Calculated properties

* BaPbZr2O6 (space group Pm): HSE06@PBE calculated smallest valence-to-conduction band gap at the same k-point 5.071 eV
* TaTiN2 (space group P-6), under biaxial strain of -0.75% in the (0001) plane: GGA-PBE near-Fermi-level density of states (DOS, window half-width ≈ 0.4 eV) 0.346 states/eV per atom
* Sr2HfZrN4 (space group C2/m): SevenNet-l3i5 (machine-learned potential) formation energy -1.4 eV/atom
* Sr2TiRuO6 (space group P4/mmm), under 1.5 GPa pressure: r²SCAN atomic volume 12 Å³/atom